Computed values

With HSE06+D3(BJ), we obtain for a two-dimensional structure of W₂Mo₃S₂Se₈ [Cm] (2L) a calculated band-gap energy of 1.70 eV. With WC, we obtain for SrTiSb₂(112̄0) [R3̄m] (4.1 Å thick layer) a calculated band-gap energy of 0.74 eV. Calculations on the (11-20) surface of SrMgZn2 [R-3m] (6.9 Å film) with TASK yield a calculated band-gap energy of 0.00 eV. Calculations on CaMg₅Se₆ [P31m] with MS1 yield a calculated band-gap energy of 3.43 eV.